{"formula": "ZB GaAs", "case": "vacancy–O complex (v_Ga–O_As), charge 0, spin 1, about Cs symmetry, nucleus: As with 3 Ga at 2.44 to 2.46 Å, with the most spin, mean of 2 alike", "xc": "hybrid DFT (HSE06)", "remark": "the isotropic part lacks core polarization; in a test radical the isotropic part was over 25% off the all-electron value", "Fermi contact hyperfine constant of ⁷⁵As [MHz]": 211, "⁷⁵As anisotropic HFCC (A∥ − A_iso)/2 [MHz]": 67.2}